the third transition state in the aqueous cleavage of the Si-Si bond of SiH-Si under the dimer of a nine-atom cage cut from Si(100) and capped with H (a cluster model of silicon) by OH⁻, 3 further explicit waters, etchant at 1 mol/L, associative path; at this point: H transfer
functional: ωB97M-V/SMD//B3LYP-D4
intrinsic atomic orbital partial charge on the central silicon atom: 0.71 e
net atomic charge of the leaving Si from IAO population analysis: -0.09 e

TS2 for cleavage of the Si–Ge bond of the SiGe model cluster SiH₂(GeH₃)-GeH₃ by NH₃ in water, 3 further explicit waters, etchant at 1 mol/L, direct path with no adduct; at this point: H transfer
functional: ωB97M-V/SMD//B3LYP-D4
intrinsic atomic orbital partial charge on the central silicon atom: 0.78 e
net atomic charge of the leaving Ge from IAO population analysis: -0.10 e